r2SCAN+rVV10 gives an F atom (bonded to Si of the surface; accepting an H bond from N) of reacted NF3 (split into F2HN (with H from the slab, with no bond to the surface) and F (on Si)) on Si(110) surface with each outermost Si atom capped by one H atom (surface coverage 0.80 nm⁻²) (remark: other products may be lower) a d(F–Si_surf) of 1.64 Å, a r(H···A) as hydrogen-bond acceptor from N–H of 2.02 Å and a z coordinate relative to the highest non-hydrogen atom of the slab without adsorbate of 1.3 Å.